{"formula": "Tm6Ni2Sn", "sg": "Immm", "xc": "PBE", "V/N [A^3/atom]": 24}